{"compound": "BiNa₂KBr₆", "space_group": "R3, #146", "method": "hybrid DFT (HSE06)", "remark": "without LO-TO splitting", "ω_max(Γ) [cm⁻¹]": 163}
{"compound": "CF₅NS₂", "space_group": "P-1, #2", "system": "at p = 1 GPa", "method": "HSE06+D3(BJ)", "remark": "without LO-TO splitting", "ω_max(Γ) [cm⁻¹]": 2015}